Simulation summary

Task: estimate the DD-r2SCAN result for Ga on Si's site next to Sc on Si's site in 4H-SiC (space group P63mc) (in its lowest form at each charge) (remark: not checked against measurements).
Answer: lowest diagonal component of the elastic dipole tensor in its principal axes, for charge state -1 and a Fermi level at the valence band edge (positive if it swells the crystal) 15.8 eV, elastic dipole tensor, middle principal component, q = -1, E_F at VBM, positive if the defect expands the lattice 21.4 eV and largest principal value of the elastic dipole tensor in charge state -1 with the Fermi level at the VBM (positive for lattice expansion) 22.0 eV

Q: What does DFT (r2SCAN) give for Re on Sn's site in rutile SnO2 (space group P42/mnm) (in its lowest form at each charge) (remark: the supercell may bias an open shell's anisotropy; not checked against measurements)?
A: The lowest diagonal component of the elastic dipole tensor in its principal axes, for charge state +1 and a Fermi level at the valence band edge (positive if it swells the crystal) is -7.7 eV, the elastic dipole tensor, middle principal component, q = +1, E_F at VBM, positive if the defect expands the lattice is -4.8 eV and the largest principal value of the elastic dipole tensor in charge state +1 with the Fermi level at the VBM (positive for lattice expansion) is -2.6 eV.

Task: estimate the hybrid DFT (HSE06) result for the complex formed by Ga substituting for Zn and N substituting for O in B4 ZnO (in its lowest form at each charge) (remark: not checked against measurements).
Answer: lowest principal elastic dipole moment at charge 0 (positive sign: defect expands the lattice) -0.6 eV, second-largest principal component of the elastic dipole tensor for charge state 0 (positive if the defect expands the lattice) -0.3 eV and highest principal component of the elastic dipole tensor, P_max (charge state 0, positive for expansion of the host) -0.3 eV

Task: estimate the DD-r2SCAN result for the complex formed by Sn substituting for Ga and a N self-interstitial in wurtzite GaN (space group No. 186) (in its lowest form at each charge) (remark: the pair may not be bound; not checked against measurements).
Answer: lowest diagonal component of the elastic dipole tensor in its principal axes, for charge state +2 and a Fermi level at the valence band edge (positive if it swells the crystal) 17.4 eV, elastic dipole tensor, middle principal component, q = +2, E_F at VBM, positive if the defect expands the lattice 26.0 eV and largest principal value of the elastic dipole tensor in charge state +2 with the Fermi level at the VBM (positive for lattice expansion) 34.1 eV

Q: What does hybrid DFT (HSE06) give for the complex formed by La substituting for Zr and a missing O atom in ZrSiO₄ (space group No. 141) (in its lowest form at each charge) (remark: not checked against measurements)?
A: The lowest diagonal component of the elastic dipole tensor in its principal axes, for charge state +1 and a Fermi level at the valence band edge (positive if it swells the crystal) is 15.8 eV, the elastic dipole tensor, middle principal component, q = +1, E_F at VBM, positive if the defect expands the lattice is 16.8 eV and the largest principal value of the elastic dipole tensor in charge state +1 with the Fermi level at the VBM (positive for lattice expansion) is 29.6 eV.

Task: estimate the DD-r2SCAN result for the complex formed by a missing Al atom and the H interstitial in B3 AlAs (in its lowest form at each charge) (remark: the spin is unsure; not checked against measurements).
Answer: lowest principal elastic dipole moment at charge 0 (positive sign: defect expands the lattice) -1.6 eV, second-largest principal component of the elastic dipole tensor for charge state 0 (positive if the defect expands the lattice) -1.0 eV and highest principal component of the elastic dipole tensor, P_max (charge state 0, positive for expansion of the host) 2.6 eV

Task: estimate the DD-r2SCAN result for Ta on Zr's site next to a vacancy of O in monoclinic ZrO2 (space group P21/c) (in its lowest form at each charge) (remark: not checked against measurements).
Answer: lowest diagonal component of the elastic dipole tensor in its principal axes, for charge state -1 and a Fermi level at the valence band edge (positive if it swells the crystal) -8.0 eV, elastic dipole tensor, middle principal component, q = -1, E_F at VBM, positive if the defect expands the lattice -4.9 eV and largest principal value of the elastic dipole tensor in charge state -1 with the Fermi level at the VBM (positive for lattice expansion) -0.5 eV

Task: estimate the DD-r2SCAN result for the complex formed by Mg substituting for Si and the H interstitial in β-Si₃N₄ (in its lowest form at each charge) (remark: not checked against measurements).
Answer: lowest diagonal component of the elastic dipole tensor in its principal axes, for charge state -1 and a Fermi level at the valence band edge (positive if it swells the crystal) 12.5 eV, elastic dipole tensor, middle principal component, q = -1, E_F at VBM, positive if the defect expands the lattice 19.7 eV and largest principal value of the elastic dipole tensor in charge state -1 with the Fermi level at the VBM (positive for lattice expansion) 21.8 eV